First-principles data

Calculations on CaY₂Br₆ [C2/m] with HSE06 yield a theoretical min. direct gap of 1.29 eV.

Calculations on hexagonal lanthanum oxide [P3̄m1] with r²SCAN yield a theoretical min. direct gap of 4.35 eV. Experimentally, La2O3 (C-form, Ia-3) has an optical gap of 5.6 eV (film, onset of strong absorption, UV absorption edge).

Calculations on ZnWO4 [Fd-3m] with HSE06 yield a theoretical min. direct gap of 6.30 eV, a ρ_calc of 6.48 g/cm³ and an energy relative to competing phases of 106 meV atom⁻¹. In experiments on ZnWO4 (P2/c), the density is 7.8 g/cm³ (experimental density).

Calculations on Bi₂SeS₂ [Pnma] with HSE06 yield a theoretical min. direct gap of 1.63 eV.

With r²SCAN+rVV10, we obtain for silver dicyanamide [P3₁21] a theoretical min. direct gap of 3.48 eV.

With r²SCANh, we obtain for CsFe₂TeSe₂ [Cmcm] a theoretical min. direct gap of 1.98 eV and a ρ_calc of 4.71 g/cm³.

Calculations on KLaCd2S4 [R-3m] with HSE06 yield a theoretical min. direct gap of 2.85 eV.

Calculations on KAuSe₂ [Pmmm] with HSE06 yield a theoretical min. direct gap of 1.39 eV.